Calculated properties

Q: What does DFT (r2SCAN) give for interstitial P in CaF2 (space group Fm-3m) (remark: the guest may have taken a host atom's site; this charge state isn't settled)?
A: The d_NN(P–Ca) at q = -2 is 2.48 Å.